Simulation summary

Crystal, Symmetry, System, Theory, Result
CdGaAlSTe3, "P1, No. 1", -, PBEsol, ΔEf -0.47 eV per atom
tin cadmium telluride SnCdTe2, "P3m1, No. 156", (0001) plane strained biaxially by +1.5%, r²SCAN+rVV10, E_strain 2.790 meV/atom; direction-averaged in-plane stress σip (positive for tension) 0.803 GPa